We ran HSE06 on triclinic Zn6S2TeSe3 (space group P1, triclinic) and found that its mean separation ⟨d⟩ between tellurium and its 4 closest neighbors is 2.610 Å.
When monoclinic Be2Hg8Se6Te3S (space group C2, monoclinic) is calculated with r2SCAN, the mean separation ⟨d⟩ between tellurium and its 4 closest neighbors is 2.702 Å and the mean separation ⟨d⟩ between sulfur and its 4 closest neighbors is 2.583 Å.
When triclinic Cu4Hg2Si2S4TeSe3 (space group P1, triclinic) is calculated with HSE06, the mean separation ⟨d⟩ between tellurium and its 4 closest neighbors is 2.597 Å.
We ran PBEsol on ZnCd5Se3Te2S (space group Pm) and found that its mean separation ⟨d⟩ between tellurium and its 4 closest neighbors is 2.748 Å and its mean separation ⟨d⟩ between sulfur and its 4 closest neighbors is 2.548 Å.
We ran PBEsol on MgZn3S2TeSe (space group Pm) and found that its mean separation ⟨d⟩ between tellurium and its 4 closest neighbors is 2.644 Å and its mean separation ⟨d⟩ between selenium and its 4 closest neighbors is 2.479 Å.
When monoclinic AgCdGaTe2Se (space group Cc, monoclinic) is calculated with HSE06, the mean separation ⟨d⟩ between tellurium and its 4 closest neighbors is 2.748 Å and the mean separation ⟨d⟩ between selenium and its 4 closest neighbors is 2.617 Å.
When monoclinic Cd6Te5Se (space group Cm, monoclinic) is calculated with r2SCAN, the mean separation ⟨d⟩ between tellurium and its 4 closest neighbors is 2.833 Å.
When monoclinic Cd2Zn4STe4Se (space group Cm, monoclinic) is calculated with HSE06, the mean separation ⟨d⟩ between tellurium and its 4 closest neighbors is 2.697 Å and the mean separation ⟨d⟩ between selenium and its 4 closest neighbors is 2.544 Å.
When monoclinic AgInTe2 (space group P21, monoclinic) is calculated with r2SCAN, the mean separation ⟨d⟩ between tellurium and its 4 closest neighbors is 2.814 Å.
We ran HSE06 on monoclinic Mg4Zn4TeSe7 (space group Pm, monoclinic) and found that its mean separation ⟨d⟩ between tellurium and its 4 closest neighbors is 2.678 Å and its mean separation ⟨d⟩ between selenium and its 4 closest neighbors is 2.530 Å.
When orthorhombic MnNi3Te2Se2 (space group Cmm2, orthorhombic) is calculated with PBEsol, the mean separation ⟨d⟩ between tellurium and its 4 closest neighbors is 2.453 Å.
We ran r2SCAN on monoclinic CdHgZn6Te3Se5 (space group Cm, monoclinic) and found that its mean separation ⟨d⟩ between tellurium and its 4 closest neighbors is 2.665 Å and its mean separation ⟨d⟩ between selenium and its 4 closest neighbors is 2.538 Å.
We ran PBEsol on monoclinic ordered Nb2Te2.5S0.5 (space group Cm, monoclinic) and found that its mean separation ⟨d⟩ between tellurium and its 4 closest neighbors is 2.825 Å and its mean separation ⟨d⟩ between sulfur and its 4 closest neighbors is 2.697 Å.
We ran r2SCAN on CdHgZn6TeSe7 (space group Cm) and found that its mean separation ⟨d⟩ between tellurium and its 4 closest neighbors is 2.606 Å and its mean separation ⟨d⟩ between selenium and its 4 closest neighbors is 2.526 Å.
When orthorhombic AgAlTeSe (space group I212121, orthorhombic) is calculated with HSE06, the mean separation ⟨d⟩ between tellurium and its 4 closest neighbors is 2.708 Å.
We ran HSE06 on triclinic Ag4In4Te3Se5 (space group P1, triclinic) and found that its mean separation ⟨d⟩ between tellurium and its 4 closest neighbors is 2.793 Å.
When monoclinic CdHg6SeTe2S4 (space group Cm, monoclinic) is calculated with r2SCAN, the mean separation ⟨d⟩ between tellurium and its 4 closest neighbors is 2.809 Å and the mean separation ⟨d⟩ between sulfur and its 4 closest neighbors is 2.589 Å.
We ran PBEsol on monoclinic Cd6Zn4Se2TeS7 (space group Pm, monoclinic) and found that its mean separation ⟨d⟩ between tellurium and its 4 closest neighbors is 2.676 Å and its mean separation ⟨d⟩ between sulfur and its 4 closest neighbors is 2.454 Å.
We ran r2SCAN on monoclinic Cr4AgZnTe5Se3 (space group Cm, monoclinic) and found that its mean separation ⟨d⟩ between tellurium and its 4 closest neighbors is 2.715 Å and its mean separation ⟨d⟩ between selenium and its 4 closest neighbors is 2.570 Å.
We ran HSE06 on monoclinic Cd4MgS3TeSe (space group Cm, monoclinic) and found that its mean separation ⟨d⟩ between tellurium and its 4 closest neighbors is 2.778 Å and its mean separation ⟨d⟩ between selenium and its 4 closest neighbors is 2.637 Å.
We ran HSE06 on triclinic LiCdInTe2Se (space group P1, triclinic) and found that its mean separation ⟨d⟩ between tellurium and its 4 closest neighbors is 2.831 Å.
We ran HSE06 on monoclinic BeMg2Te2Se (space group Cm, monoclinic) and found that its mean separation ⟨d⟩ between tellurium and its 4 closest neighbors is 2.668 Å.
When monoclinic BeMg2TeSeS (space group Cm, monoclinic) is calculated with HSE06, the mean separation ⟨d⟩ between tellurium and its 4 closest neighbors is 2.600 Å and the mean separation ⟨d⟩ between sulfur and its 4 closest neighbors is 2.403 Å.
When monoclinic Sc4SbTe4 (space group C2/m, monoclinic) is calculated with r2SCAN, the mean separation ⟨d⟩ between tellurium and its 4 closest neighbors is 2.936 Å.
When orthorhombic Cu2HgGeTe2S2 (space group Pmn21, orthorhombic) is calculated with r2SCAN, the mean separation ⟨d⟩ between tellurium and its 4 closest neighbors is 2.635 Å.
When Mg2Zn8Se2TeS7 (space group Pm) is calculated with PBEsol, the mean separation ⟨d⟩ between tellurium and its 4 closest neighbors is 2.551 Å and the mean separation ⟨d⟩ between sulfur and its 4 closest neighbors is 2.374 Å.
When monoclinic MgCd2ZnTeS3 (space group Cm, monoclinic) is calculated with HSE06, the mean separation ⟨d⟩ between tellurium and its 4 closest neighbors is 2.706 Å and the mean separation ⟨d⟩ between sulfur and its 4 closest neighbors is 2.506 Å.
When triclinic Ag4Hg2Ge2TeS3Se4 (space group P1, triclinic) is calculated with PBEsol, the mean separation ⟨d⟩ between tellurium and its 4 closest neighbors is 2.694 Å.
We ran r2SCAN on monoclinic Cd4Hg4Se2TeS5 (space group Cm, monoclinic) and found that its mean separation ⟨d⟩ between tellurium and its 4 closest neighbors is 2.786 Å and its mean separation ⟨d⟩ between sulfur and its 4 closest neighbors is 2.580 Å.
We ran r2SCAN on Ti4Sb4TeSe3 (space group C2) and found that its mean separation ⟨d⟩ between tellurium and its 4 closest neighbors is 2.868 Å and its mean separation ⟨d⟩ between selenium and its 4 closest neighbors is 2.795 Å.
When Nb2TeS2 (space group Cm) is calculated with PBEsol, the mean separation ⟨d⟩ between tellurium and its 4 closest neighbors is 2.842 Å and the mean separation ⟨d⟩ between sulfur and its 4 closest neighbors is 2.540 Å.
When triclinic Cu4Hg2Si2Te5S3 (space group P1, triclinic) is calculated with HSE06, the mean separation ⟨d⟩ between tellurium and its 4 closest neighbors is 2.631 Å.